DFT results

| Formula | Space group | System | Method | Remark | Result |
|---|---|---|---|---|---|
| Ru | - | - | DFT (LDA) | - | average DOS within approximately ±0.2 eV of the Fermi level 0.779 states/eV per atom; average v_F 6.694 10⁵ m/s |
| SbS | P-3m1 | -1% biaxial strain in the (0001) plane | vdW-DF3-opt2 | - | V/N 25.2 Å3/atom |
| OsAg2CuO4 | P2/m | - | MACE-MPA-0 (machine-learned potential) | doubtful: it relaxed to a cell whose proportions differ from the given one's by over 8% | Hill shear modulus 19.67 GPa; isotropic Young's modulus in the Voigt–Reuss–Hill (VRH) scheme 54.75 GPa; VRH Poisson's ratio 0.392; polycrystalline P-wave velocity 3.666 km s⁻¹; speed of sound (shear waves, polycrystal) 1.545 km s⁻¹; θ_D from elastic constants 218.8 K |
| CsSrCaO6I | R3 | - | DFT (r2SCAN) | - | V/N 17.1 Å3/atom |
| Ni2CoAl3 | P3m1 | - | DFT-PBEsol | - | V/N 12.4 Å3/atom |
| Ge4Se3Te | - | sheet | hybrid DFT (HSE06) | - | theoretical lowest direct bandgap 1.143 eV; orientationally averaged effective hole mass (harmonic average) 0.099 m₀ |
| TiP | I4_1md | - | r²SCAN+SOC | - | average DOS within approximately ±0.2 eV of the Fermi level 0.552 states/eV per atom; maximum site-projected spin moment 0.530 μ_B; maximum magnitude of the site-projected orbital moment 0.004 μ_B |
| Pb2Zn5S4Se3 | R3m | - | hybrid DFT (HSE06) | - | theoretical band gap E_g 1.03 eV |
| Mg2RuH6 | Fm-3m | under uniaxial strain of -1% in the [111] direction | DFT (r2SCAN) | doubtful: two programs disagree under PBEsol | orientationally averaged effective hole mass (harmonic average) 7.049 m₀ |
| C14H10Br2 | P21/c | - | rVV10 | - | orientationally averaged effective hole mass (harmonic average) 4.607 m₀ |
| Au3AsSeS2 | Cm | - | DFT (LDA) | - | V/N 20.9 Å3/atom |
| LiAlTe2 | I-42d | - | DFT-PBEsol | - | V/N 29.5 Å3/atom |